DFT results

We ran DD-PBE0 on HSE06 geometries on the Sc–Mn complex (Sc$_{\mathrm{Ga}}$–Mn$_{\mathrm{Ga}}$) in gallium mononitride (charge +1, spin 3/2, about Cs symmetry, nucleus: Mn with 4 N at 1.85 to 1.96 Å, part of the defect and with the most spin) (remark: not checked against measurements) and found that its manganese-55 quadrupolar coupling constant is -80.6 MHz.